Within PBE0, a pair made of substitutional sulfur on the oxygen site and substitutional lutetium on the hafnium site in monoclinic HfO₂ (#14) (remark: a level of Lu_Hf–S_O may be missing) is found to have an Eb for Lu_Hf[-] + S_O[4+] → (Lu_Hf-S_O)[3+] (positive = bound) of 1.25 eV, an Eb for Lu_Hf[-] + S_O[2+] → (Lu_Hf-S_O)[+] (positive = bound) of 0.76 eV and an Eb for Lu_Hf[-] + S_O[0] → (Lu_Hf-S_O)[-] (positive = bound) of 0.19 eV.